Simulation summary

| crystal | space group | system | theory | result |
|---|---|---|---|---|
| Ba3Zr2O6 (barium zirconium oxide) | I4/mmm, tetragonal | - | r²SCAN | modulus of elasticity in shear 61 GPa; elastic modulus (E) 152 GPa |
| Nb5Ni4P4 | I4/m | (521) surface, no spin | r²SCAN | surface energy σ 2.26 J/m² |